Calculated properties

| crystal | system | method | remark | attacked-In Bader charge [e] | net Bader charge on the departing O [e] | q_Bader(attacking H of the molecule) [e] | net Bader charge on the transferring H [e] |
|---|---|---|---|---|---|---|---|
| InGaZnO4 glass | reaction In-O + H2 → In-H + H-O of one molecule with one In-O bond, at one 2.18 Å bond picked as typical, with the attacked In bonded to 5 O, and the leaving O to 1 Ga, 1 Zn and 1 In at angles of 114° and 126° to the bond, in the product | r2SCAN+rVV10 | a learned potential made the glass; other bonds change too; reducing the cations instead may be far more favourable | 1.77 | -1.32 | -0.40 | 0.63 |